compound; space group; case; theory; remark; result
low-density amorphous structure of InGaZnO₄ at 4.75 grams per cubic centimetre; -; O atom (bonded to 1 In, 1 Ga and 1 Zn at 1.78 to 2.06 Å), defect-free quenched configuration #1; HSE06 on r2SCAN geometries; "such values missed their lab check; a learned potential made the glass"; ¹⁷O C_Q 4.82 MHz
gaseous InMe2(hfac); -; name: (hexafluoroacetylacetonato)dimethylindium; ωB97M-V//ωB97X-D3(BJ); not checked against measurements; "vertical ionization potential 9.46 eV; adiabatic ionization energy 8.86 eV; VEA 1.06 eV; electron affinity (adiabatic) 1.73 eV; anion vertical detachment energy 2.28 eV"
rock-salt MgO with 4 Be for Mg in 16 formula units; -; one quasi-random cell, (111) film clamped to the lattice of TiN, space group P1, pseudocubic axes a ≤ b ≤ c; LDA; "not checked against measurements; for one orientation of the dopants"; "a 4.142 Å; b lattice parameter 4.147 Å; unit-cell dimension c 4.170 Å; cell volume divided by the number of formula units 17.89 Å^3; maximum lattice angle deviation from 90° 2.0 deg"
TiF4 adsorbed on a free monolayer of MoS2; -; coverage 0.72 per nm², intact; rev-vdW-DF2//r2SCAN+rVV10; not checked against measurements; electronic adsorption energy ΔE_ads, exothermic negative -0.25 eV
AlClF₂ adsorbed on the Al-terminated Al₃Ta(110) surface; -; -; rev-vdW-DF2; -; "ΔE_ZPE upon adsorption 0.01 eV; adsorbate net charge from Bader charge analysis -0.95 e; adsorption-induced work function change at a coverage of one adsorbate per 1.4 nm² 0.52 eV; largest harmonic frequency of the adsorbed species 503 1/cm"
SiGe (F-43m) with Sb on 3.12% of the Ge sites (7.3×10²⁰ cm⁻³); -; ordered alloy, periodic array of neutral dopants, at the undoped r2SCAN lattice, no spin-orbit coupling; TASK on r2SCAN geometries; the same calculation in HSE06 missed its lab check; "optical effective mass for the same electron doping modeled by a rigid Fermi-level shift in the undoped host 0.353 m0; unscreened plasmon energy of the undoped host at matched electron density in the rigid-band approximation (RBA) 1.69 eV"
alpha-Ga2O3; R-3c; C on Ga's site, in the growth that favours it most, with chemical potentials relative to the elements of 0 eV for C and -2.11 eV for Ga; r2SCAN with HSE06 band edges; not checked against measurements; "charge-state +1 formation energy (EF at the VB maximum) -0.71 eV; charge-state -1 formation energy (EF at the VB maximum) 9.16 eV; formation energy (EF = Eg/2) 1.61 eV"
gas-phase ion-pair formation e⁻ + GeMeBr → GeBr⁺ + CH3⁻ + e⁻; -; -; B2GP-PLYP-D3(BJ)//ωB97X-D3(BJ); not checked against measurements; 0 K thermochemical threshold energy 9.94 eV
amorphous In-Ga-Zn oxide (In:Ga:Zn = 1:4:1); -; "Ga atom (bonded to 4 O; 2.42 Å from the defect) at interstitial H (charge -1; as a hydroxyl; nearest metals Ga at 2.4 Å, Ga at 2.5 Å, In at 2.6 Å, Ga at 2.7 Å and In at 2.9 Å)"; HSE06 on r2SCAN geometries; "such values missed their lab check; a learned potential made the glass; metals trap two of the electrons, and in HSE06 such forms are almost never as stable as charge +1; includes a lasting rearrangement of the glass"; ⁷¹Ga NMR quadrupolar coupling parameter C_Q 11.7 MHz
gaseous B(SH); -; name: (sulfanyl)boron; PBE0-D3(BJ)//ωB97X-D3(BJ); not checked against measurements; "vertical ionization potential 9.08 eV; adiabatic ionization energy 8.93 eV; VEA 0.34 eV; electron affinity (adiabatic) 0.65 eV; anion vertical detachment energy 0.77 eV"
F-decorated O vacancy near the interface of amorphous Al₂O₃ on amorphous InGaZnO₄; -; 2.4 Å from interface 1 on the amorphous InGaZnO₄ side; HISS; "one site in one model; not checked against measurements"; "binding energy Eb referenced to an isolated F atom, positive for a bound state, with the defect charge unchanged at +1 6.22 eV; Eb(F) at EF = EC of a-InGaZnO₄ (vs. free F atom, Eb > 0 means bound) 5.59 eV"
gaseous FeOCl; -; name: chlorooxoiron; ωB97X-D3(BJ); a ground state's spin is unsure; "Fe–O distance 1.632 Å; Fe–Cl distance 2.166 Å; Cl–Fe–O angle 180 deg"
NiSi; Pnma, #62; MnP-type phase, lattice parameters b < a < c, shear deformation in the (010)[100] system with relaxation of the other stresses; r2SCAN; not well converged with the k-mesh, so an early peak may not be real; "true stress in shear at 16.4% strain 16.3 GPa; true stress in shear at 17.5% strain 16.2 GPa; true stress in shear at 18.4% strain 15.9 GPa; true stress in shear at 19.2% strain 3.18 GPa; true stress in shear at 21% strain 2.38 GPa"
CoSi₂; Fm3̄m, #225; vacancy-mediated cobalt self-diffusion, self-diffusion; PBEsol on r2SCAN geometries; "not checked against measurements; activation energies built on it missed their lab check"; migration barrier in all three dimensions 2.53 eV
the reaction CH2CC* → CHCC* + H* on Co/Si-terminated CoSi(100); -; -; optB88-vdW//rev-vdW-DF2; the same calculation in rev-vdW-DF2 missed its lab check; activation barrier relative to the adsorbed reactant 0.85 eV
gas-phase reaction Al(CH3)I2 → AlI2 + CH3; -; -; a collision-limit estimate on ωB97M-V//PBE0-D3(BJ) with Lindemann falloff; not checked against measurements; log10(k_max / s⁻¹) at 300 °C in 100 Pa N₂, with k_max an upper bound on the rate constant -13.3
HfO₂/SiO₂/Si₀.₇₅Ge₀.₂₅(001) (channel strained to Si); -; mean line of the regular Si atoms inside the amorphous SiO2 on the channel's upper face in a stack; r2SCAN ΔSCF on HSE06 geometries; "one small model of the interface; the alloy is an ordered stand-in; the frozen core made Si's shifts 12% too large in test molecules; includes this model's interface dipole"; Si 2p core-electron binding energy shift (ΔCEBE), with the Si₀.₇₅Ge₀.₂₅ interior average set to zero 3.82 eV
reaction SiCH2CHCH2* → CH2CHCH2* + Si* on Si-terminated IrSi(011) (axes b < a < c); -; -; rev-vdW-DF2; "this method missed its lab check; only an estimate, as no saddle converged"; activation barrier relative to the adsorbed reactant 0.42 eV
AsHCl₂ → AsHCl + Cl (gas phase); -; -; B2GP-PLYP-D3(BJ)//ωB97X-D3(BJ); not checked against measurements; bond cleavage energy at 0 K 3.10 eV
intermediate in the aqueous cleavage of the Si-Si bond of Si(SiH3)(SnH3)(OH)-SiH3 (a cluster model of SiGeSn) by HF2⁻; -; "3 further explicit waters, etchant at 1 mol/L, associative path; at this point: adduct"; ωB97M-V/SMD//B3LYP-D4; -; "WBI of the Si–Si bond to the leaving group 0.95; partial charge on the central Si from IAO population analysis 0.95 e; leaving-silicon IAO charge 0.33 e; Wiberg bond index of the newly formed Si–F bond 0.48"
TiCu₂P; I4₁/amd, #141; cell and coordinates from the r²SCAN meta-GGA; LAK; -; "ρλ along the a axis at constant λ 15.1 ×10⁻¹⁶ Ω m²; c-axis ρ₀λ figure of merit in the constant-mean-free-path approximation 23.6 ×10⁻¹⁶ Ω m²; ρλ product (constant mean free path, from the direction-averaged conductivity) 17.1 ×10⁻¹⁶ Ω m²"
solid Zr(C7H13N2)2(NEt2)2 (C7H13N2 has SMILES CN=C(C)C=C(C)[N-]C); -; molecular crystal, SG P21/c, 4 f.u./primitive cell; PBE0-D4//rev-vdW-DF2; the same calculation in rev-vdW-DF2 missed its lab check on differences between like compounds; "magnitude of the static lattice energy (vibrations neglected) 119.5 kJ mol⁻¹; enthalpy of sublimation at 298 K, estimated as the static sublimation energy minus 2RT 114.5 kJ mol⁻¹; D4 London dispersion contribution to the sublimation energy (no vibrations) 140.6 kJ mol⁻¹"
uncovered (110) face of molybdenum; -; "O atom (in C4H10AlO; bonded to C and Al, and to 2 Mo of the surface) of reacted AlMe2(OiPr) (split into C4H10AlO (on Mo) and CH3 (on Mo)), surface concentration Γ = 0.89 nm⁻²"; PBEsol ΔSCF on r2SCAN+rVV10 geometries; "not checked against measurements; other products may be lower"; core-level O 1s binding-energy shift (relative to O bonded to C and Al in gaseous AlMe2(OiPr), after adding the adsorbate-free surface's work function) 0.06 eV
an isolated pair of neutral K and As atoms; -; lowest electronic state found, relative to the separate atoms; scalar-relativistic ωB97M-V; not checked against measurements; "two-body interaction energy at 1.8 Å separation 4.830 eV; two-body interaction energy at 2 Å separation 2.305 eV; two-body interaction energy at 2.2 Å separation 0.921 eV; two-body interaction energy at 2.4 Å separation -0.197 eV; two-body interaction energy at 2.6 Å separation -0.760 eV"
hydroxylated α-Al₂O₃(0001) surface with 15.3 bridging OH groups per nm²; -; band of the O-H stretch of hydrogen-bonded OH bonded to two Al (2 modes per cell) at the reacting site before the step O-H* + MoCl5 → O-MoCl4* + HCl, lateral cell size 1.4 nm²; r2SCAN+rVV10; "such values missed their lab check in r2SCAN+rVV10; rough for a hydrogen-bonded group"; fundamental frequency in the Morse oscillator model 3372 1/cm
AlN(0001) slab in which three of every four top aluminum atoms carry NH₂ and the fourth carries NH₃; -; Hf(NO3)4 adsorbed, supercell area 1.00 nm², p_gas = 10 Pa; transition-state theory on optB88-vdW//r2SCAN+rVV10; "not checked against measurements; the adsorbed molecule has a nearly broken bond; the polar slab has an unscreened field"; log10 θeq of the intact molecule at 250 °C, neglecting reactions -8.5
free pair of neutral molybdenum and tin atoms; -; lowest-lying state found, rV(r)/(Z_1Z_2) in atomic units; scalar-relativistic r2SCAN; not checked against measurements; "Coulomb screening function at an internuclear distance of 0.35 Å 0.0962; Coulomb screening function at an internuclear distance of 0.4 Å 0.0754; Coulomb screening function at an internuclear distance of 0.45 Å 0.0606; Coulomb screening function at an internuclear distance of 0.5 Å 0.0499; Coulomb screening function at an internuclear distance of 0.6 Å 0.0345; Coulomb screening function at an internuclear distance of 0.7 Å 0.0234"
unsupported (001) nanosheet comprising 6 cationic layers of m-HfO₂ (P21/c); -; surface loading of 1 HF for every 26 Å² of each face; r2SCAN+rVV10; not checked against measurements; "average nearest-neighbour bond length in cation plane 1 counted inwards from the surface (mean of upper and lower faces) 2.101 Å; average nearest-neighbour bond length in cation plane 2 counted inwards from the surface (mean of upper and lower faces) 2.123 Å; average nearest-neighbour bond length in cation plane 3 counted inwards from the surface (mean of upper and lower faces) 2.125 Å"
gas-phase dissociative ionization e⁻ + SnH2(PMe3) → SnH(PMe3)⁺ + H + 2 e⁻; -; -; ωB97M-V//ωB97X-D3(BJ); not checked against measurements; 0 K thermochemical threshold energy 8.57 eV
gaseous PhOMe; -; name: anisole; ωB97M-V//ωB97X-D3(BJ); -; cation relaxation energy (E_relaxed − E_neutral geometry) -0.23 eV
cubic BN; -; Cl(N), q = +1, S = 1/2, n_def = 1 × 10²⁰ cm⁻³, T = 300 K, RTA solution, no scattering by free electrons or holes; PBEsol (partly with r2SCAN force constants) + T-matrix and Boltzmann transport; "the same calculation in r2SCAN missed its lab check on dopants that give free carriers; the defect's scattering is probably a little low; leaves out scattering by the defect's spin or reorientation; rough, as a distortion around the defect is nearly unstable; rough, as it relaxed to another structure than r2SCAN's; that move may be an artifact of one k-point"; "frequency below which phonons contribute 50% of κL 8.8 THz; MFP below which phonons contribute 50% of the lattice thermal conductivity 130 nm"
beta-Si3N4; P63/m; Si on N's site next to Ti on Si's site, charge +3, Cs symmetry, local vibrational mode: the highest of 4, mainly a stretch of N-Si; r2SCAN; may lie within the host's longitudinal optical band; Δω_harm (²⁸Si→³⁰Si at defect Si) -4.3 1/cm